## Fe10O11F9 (P1)
r2SCAN+U results
E_above_hull: 38 meV per atom
calculated density: 4.60 g/cm³